Computed values

Crystal	Space group	Functional	Result
Zn2SnGeP4	I-4	CHGNet 0.3.0 (machine-learned potential)	highest phonon frequency at q = 0 for the cell used in the calculation 267.0 cm-1; mixing enthalpy with respect to I-42d ZnSnP2 and I-42d ZnGeP2 -4.005 meV per atom
orthorhombic SnGeSi4O12	No. 21	MACE-MPA-0 (machine-learned potential)	highest phonon frequency at q = 0 for the cell used in the calculation 1199 cm-1
AlGa3P3As	Cm	DFT (PBEsol)	highest phonon frequency at q = 0 for the cell used in the calculation 424.6 cm-1; mixing enthalpy with respect to Cm Ga4P3As and Cm Al4P3As 1.976 meV per atom
Sc3AlInN5	Imm2	PET-MAD-S 1.6 (machine-learned potential)	highest phonon frequency at q = 0 for the cell used in the calculation 711.6 cm-1
tetragonal ordered InSb0.5As0.5	No. 115	DFT (PBE)	highest phonon frequency at q = 0 for the cell used in the calculation 186.9 cm-1; mixing enthalpy with respect to F-43m InAs and F-43m InSb 21.19 meV per atom
orthorhombic Sc2InAlGaN5	No. 44	SevenNet-0 (machine-learned potential)	highest phonon frequency at q = 0 for the cell used in the calculation 602.8 cm-1
orthorhombic Cs2PbSnBr5Cl	No. 38	PET-OMAD-S (machine-learned potential)	highest phonon frequency at q = 0 for the cell used in the calculation 198.4 cm-1
cubic ordered HgTe0.25S0.75	No. 215	DFT (LDA)	highest phonon frequency at q = 0 for the cell used in the calculation 259.8 cm-1; mixing enthalpy with respect to F-43m HgTe and F-43m HgS 23.85 meV per atom
2H-SnS2	P-3m1	rVV10	highest phonon frequency at q = 0 for the cell used in the calculation 313.4 cm-1
Y3Ga4AlN8	C222	SevenNet-l3i5+D3(BJ) (machine-learned potential)	highest phonon frequency at q = 0 for the cell used in the calculation 716.4 cm-1
α-CsCl	Pm-3m	MACE-MPA-0 (machine-learned potential)	highest phonon frequency at q = 0 for the cell used in the calculation 109.0 cm-1
rhombohedral La2AlRu3	No. 166	PET-OMat-S (machine-learned potential)	highest phonon frequency at q = 0 for the cell used in the calculation 318.7 cm-1; mixing enthalpy with respect to Fd-3m LaRu2 and Fd-3m LaAl2 -98.14 meV per atom